Simulation summary

compound  space group  case  theory  remark  result
ZnO  P63mc, No. 186  Co_Zn at the inversion domain boundary with the IDB* structure on the (10-10) plane, charge state 0  r2SCAN meta-GGA  -  Bader charge of Co at the site nearest the fault plane 1.28 e; shortest interatomic distance from Co at the site adjacent to the fault plane (closest site) 1.958 Å; Q_Bader(Co), far from the fault 1.28 e; Co nearest-neighbour distance far from the fault plane 1.973 Å; ΔV_rel at a site remote from the fault plane 0.0 Å^3
adsorbate-free Co(0001)  -  surface Co atom (bonded to 9 Co, and to F of the adsorbate; 0.1 Å above the adsorbate-free surface's top heavy atom; one of 4 alike) beside reacted F2 (split into 2 × F (on Co)), adsorbate coverage of 1.19 per nm²  r2SCAN on r2SCAN+rVV10 geometries  other products may be lower  Q_Bader of Co (ground state) 0.20 e; Bader charge on core-ionised Co, counting the hole's positive charge 0.06 e; on-site spin magnetic moment μ_s of Co (ground state, no core hole) 1.95 Bohr magnetons; m_spin at the Co site (core hole present) 0.61 Bohr magnetons
adsorbate-free (111) surface of CoSi2 with Si/Co/Si as its top three atomic layers  -  surface Co atom (bonded to 7 Si, and to Si of the adsorbate; 0.5 Å below the adsorbate-free surface's top heavy atom) beside reacted SiH2I2 (split into SiH2 (on Co and Si) and 2 × I (on Co and Si)), adsorbate coverage of 0.91 per nm²  r2SCAN on r2SCAN+rVV10 geometries  other products may be lower  Q_Bader of Co (ground state) -1.15 e; Bader charge on core-ionised Co, counting the hole's positive charge -0.82 e
interstitial Co in p-OSG (SiCOH), CH3/Si = 2/3  -  net charge -1, mean of per-cell minimum-energy sites  r2SCAN meta-GGA  the glass is a bond-switching model  net Bader charge of Co 0.33 e; total magnetisation 2 Bohr magnetons
Ta  P42/mnm, No. 136  Co interstitial  r2SCAN meta-GGA  -  Co Bader charge -1.48 e; Co site moment, m(Co) 0.0 Bohr magnetons; defect relaxation volume 11.9 Å^3; nearest Co–Ta separation 2.20 Å